Calculated properties

r2SCAN+rVV10 run on bare Pt(111) surface, inhibitor layer of bis(dimethylamino)dimethylsilane (bound by SiMe2(NMe2)2 → SiC6H17N2* + ½ H2), 1.67 nm² supercell, coverage of 0.6 molecules/nm² finished: mean length of the C-Pt bonds to the surface = 2.06 Å, mean length of the N-Pt bonds to the surface = 2.18 Å, mean Bader charge of a molecule's largest adsorbed fragment = 0.33 e, change in the cell's dipole moment from the uninhibited surface (positive if its positive end points outward) = 1.47 e Å